Simulation summary

Compound, Symmetry, Theory, "ħω_p (intraband, unscreened) [eV]", Lowest unscreened intraband plasma energy over electric-field directions [eV], Q_LSP (−ε′/ε″) at 633 nm, Fraction of incident sunlight absorbed by an opaque specimen [%], Light transmittance τv of a 10 nm layer [%], Spectral extent of optical hyperbolicity [eV]
WMoRh, I4mm, r2SCAN, 6.10, 5.57, 0.03, 34, 11, 0.00